First-principles data

r2SCAN meta-GGA gives Ag12ZnSn3 (P4/mmm) an imaginary part of the interband dielectric function at 3 eV of 8.5 and an imaginary part of the interband dielectric function at 5 eV of 4.2.
r2SCAN meta-GGA predicts that YCu2Zn (Pnma) has an imaginary part of the interband dielectric function at 0.5 eV of 65, an imaginary part of the interband dielectric function at 0.75 eV of 46, an imaginary part of the interband dielectric function at 1 eV of 40, an imaginary part of the interband dielectric function at 1.25 eV of 27, an imaginary part of the interband dielectric function at 1.5 eV of 20 and an imaginary part of the interband dielectric function at 2 eV of 18.
r2SCAN meta-GGA gives Mg3Zn (Cmcm) an imaginary part of the interband dielectric function at 0.5 eV of 112, an imaginary part of the interband dielectric function at 0.75 eV of 78, an imaginary part of the interband dielectric function at 1 eV of 97, an imaginary part of the interband dielectric function at 1.25 eV of 58, an imaginary part of the interband dielectric function at 1.5 eV of 43 and an imaginary part of the interband dielectric function at 2 eV of 18.
r²SCAN+rVV10 gives BaLa5P6 (C2/m) an imaginary part of the interband dielectric function at 0.5 eV of 5.9, an imaginary part of the interband dielectric function at 0.75 eV of 4.4, an imaginary part of the interband dielectric function at 1 eV of 6.3, an imaginary part of the interband dielectric function at 1.25 eV of 7.0, an imaginary part of the interband dielectric function at 1.5 eV of 6.8 and an imaginary part of the interband dielectric function at 2 eV of 5.9.